* a-SiO2 (4.1 OH/nm²), Si atom (in C3H9Si; bonded to 3 C, and to O of the surface) of the adsorbed product of the step O-H* + SiMe3Cl → O-SiMe3* + HCl, adsorbed at a surface density of 0.69 × 10¹⁴ per cm²: PBEsol ΔSCF on r2SCAN+rVV10 geometries (remark: its lab check passed, but had no case like this; one small patch, and a learned potential made the glass; the surface is metastable, as it has a lower form; the product may have lower forms) core-level Si 2p3/2 binding energy (from the vacuum level of the adsorbate-free surface, calibrated to one measured line) 106.53 eV, core-level Si 2p3/2 binding-energy shift (relative to the substrate's own line) -2.06 eV